First-principles data

| Compound | Symmetry | Case | Method | Remark | Result |
|---|---|---|---|---|---|
| 4H-SiC | - | C self-interstitial adjacent to a Ti atom occupying a Si lattice site (C_i–Ti_Si), 4H polytype, charge +1, spin 1/2, on the quasi-cubic site of Si, about Cs symmetry, nucleus: C with 3 Si at 1.84 to 1.86 Å and 1 Ti at 2.02 Å, 2.89 Å from the atom with the most spin | r²SCAN on HSE06 geometries | this charge is never the stable one; in a test radical the isotropic part was over 25% off the all-electron value | isotropic HFCC for ¹³C 10.9 MHz; b(¹³C) (where A∥ = a + 2b) 5.81 MHz |
| C | Fd-3m | Ge on C's site next to Mg on C's site, charge +1, spin 1/2, about Cs symmetry, nucleus: C with 3 C at 1.47 to 1.64 Å, 1 Mg at 1.83 Å and 1 Ge at 2.35 Å, 3.01 Å from the atom with the most spin, mean of 2 alike | DD-PBE0 on HSE06 geometries | - | isotropic HFCC for ¹³C 7.99 MHz; b(¹³C) (where A∥ = a + 2b) 6.34 MHz; net spin within the atom's Voronoi cell 0.049 electrons |
| alpha-Al2O3 | R-3c | C on O's site next to Cl on O's site, charge 0, spin 1/2, about C1 symmetry, nucleus: C with 4 Al at 1.90 to 1.97 Å, part of the defect and with the most spin | PBEsol on HSE06 geometries | - | isotropic HFCC for ¹³C 38.0 MHz; b(¹³C) (where A∥ = a + 2b) 61.8 MHz; net spin within the atom's Voronoi cell 0.695 electrons |
| wurtzite AlN | P63mc | Y atom occupying an Al lattice site adjacent to a C atom occupying a N lattice site (Y_Al–C_N), charge 0, spin 1/2, about C3v symmetry, nucleus: C with 3 Al at 1.94 Å and 1 Y at 2.22 Å, part of the defect and with the most spin | HSE06 | - | isotropic HFCC for ¹³C 45.6 MHz; b(¹³C) (where A∥ = a + 2b) 62.4 MHz; net spin within the atom's Voronoi cell 0.698 electrons; site-projected net spin of s character (PAW sphere) 0.018 electrons; PAW-sphere p spin population of the atom 0.352 electrons |